Within ωB97M-V without VV10//ωB97X-D3(BJ), gaseous InMe2(NHMe) (name: dimethyl(methylamido)indium) (remark: not checked against measurements) is found to have a rotationally averaged electronic polarisability in the static limit of 12.9 Å3.

gaseous CuCp(py) (name: (cyclopentadienyl)(pyridine)copper) was studied in ωB97M-V without VV10//ωB97X-D3(BJ) (remark: not checked against measurements), where its rotationally averaged electronic polarisability in the static limit equals 21.8 Å3.

gaseous Zr(NEt2) (name: (diethylamido)zirconium) was studied in ωB97M-V without VV10//ωB97X-D3(BJ) (remark: not checked against measurements; a ground state's spin is unsure), where its rotationally averaged electronic polarisability in the static limit equals 26.2 Å3.

Within ωB97M-V without VV10//ωB97X-D3(BJ), gaseous Ni(CO)3 (name: tricarbonylnickel) (remark: not checked against measurements) is found to have a rotationally averaged electronic polarisability in the static limit of 11.0 Å3.